First-principles data

B3 lithium chloride; PBEsol; shear modulus (Hill average): 8.02 GPa; Young's modulus (Hill average): 21.80 GPa; elastic constant C11: 31.28 GPa; elastic constant C12: 22.93 GPa; elastic constant C44: 12.40 GPa; vs experimental value: LiCl (NaCl structure, Fm-3m): shear modulus = 19.23 GPa (polycrystal, 298 K, Voigt-Reuss-Hill average of single-crystal constants, from single-crystal elastic constants), Young's modulus = 47.97 GPa (polycrystal, 298 K, Voigt-Reuss-Hill average of single-crystal constants, from single-crystal elastic constants)